Calculated properties

HfZrO4 (Pc) | DFT (r2SCAN) | V/N 11.2 Å³/atom